Simulation summary

Within DFT (r2SCAN), bismuth incorporated on the lanthanum sublattice in rhombohedral perovskite AlLaO3 is found to have a nearest-neighbour Bi–O distance, charge state 0 of 2.41 Å, an off-centre displacement of the Bi atom at charge 0 of 0.08 Å, a nearest-neighbour Bi–O distance, charge state -1 of 2.47 Å and an off-centre displacement of the Bi atom at charge -1 of 0.01 Å.